A Zn atom (bonded to 4 O at 1.93 to 2.00 Å) in amorphous InGaZnO4 (cooled at 3 K/ps) (defect-free, quenched sample 7) was studied in r2SCAN (remark: such values missed their lab check; a learned potential made the glass), where its quadrupole coupling C_Q of ⁶⁷Zn equals -11.7 MHz and its field-gradient asymmetry η equals 0.68.
A Zn atom (bonded to 3 O; to 4 O without the defect; 1.71 Å from the defect) at an O vacancy (charge 0; the missing O was bonded to 4 Zn; nearest metals Zn at 1.5 Å, Zn at 1.7 Å, Zn at 2.0 Å, Zn at 2.1 Å and Zn at 2.8 Å) in a-Ga-Zn-O (cation ratio Ga:Zn = 1:5) was studied in LAK on r2SCAN geometries (remark: such values missed their lab check; a learned potential made the glass), where its quadrupole coupling C_Q of ⁶⁷Zn equals -23.8 MHz.
Within HSE06 on r2SCAN geometries, a Zn atom (bonded to 4 O; 2.52 Å from the defect) at an O vacancy holding two H (charge +2; as one H on metal and a hydroxyl; the missing O was bonded to 1 Ga and 3 Zn; nearest metals Ga at 1.8 Å, Zn at 2.1 Å, Zn at 2.3 Å, Zn at 2.8 Å and Zn at 3.3 Å) in amorphous In-Ga-Zn oxide (In:Ga:Zn = 1:3:6) (remark: such values missed their lab check; a learned potential made the glass; the structure isn't a minimum in HSE06) is found to have a quadrupole coupling C_Q of ⁶⁷Zn of 30.7 MHz.
Within LAK on r2SCAN geometries, a Zn atom (bonded to 4 O; 2.85 Å from the defect) at an O vacancy (charge +2; the missing O was bonded to 2 In and 2 Zn; nearest metals In at 2.0 Å, Zn at 2.4 Å, In at 2.7 Å, Zn at 2.8 Å and In at 3.4 Å) in amorphous indium gallium zinc oxide with an atomic ratio of In:Ga:Zn = 4:1:1 (remark: such values missed their lab check; a learned potential made the glass; includes a lasting rearrangement of the glass) is found to have a quadrupole coupling C_Q of ⁶⁷Zn of -29.9 MHz.
A Zn atom (bonded to 4 O at 1.94 to 2.02 Å) in amorphous In-Zn oxide (In:Zn = 1:5) (defect-free, quenched sample 2) was studied in r2SCAN with semicore states (remark: such values missed their lab check; a learned potential made the glass), where its quadrupole coupling C_Q of ⁶⁷Zn equals 15.9 MHz.
Within r2SCAN, a Zn atom (bonded to 4 O; 3.83 Å from the defect) at an O vacancy holding one H (charge +1; as H on metal; the missing O was bonded to 1 Ga and 2 Zn; nearest metals Ga at 1.7 Å, Zn at 1.9 Å, Zn at 2.9 Å, Ga at 3.4 Å and Zn at 3.4 Å) in amorphous indium gallium zinc oxide with an atomic ratio of In:Ga:Zn = 1:1:4 (remark: such values missed their lab check; a learned potential made the glass) is found to have a quadrupole coupling C_Q of ⁶⁷Zn of 18.5 MHz and a field-gradient asymmetry η of 0.78.
A Zn atom (bonded to 4 O; 3.18 Å from the defect) at interstitial H (charge +1; as a hydroxyl; nearest metals Zn at 2.2 Å, Zn at 2.4 Å, Zn at 2.5 Å, Ga at 2.5 Å and In at 2.7 Å) in amorphous indium gallium zinc oxide with an atomic ratio of In:Ga:Zn = 1:1:2 was studied in HSE06 on r2SCAN geometries (remark: such values missed their lab check; a learned potential made the glass), where its quadrupole coupling C_Q of ⁶⁷Zn equals -29.8 MHz.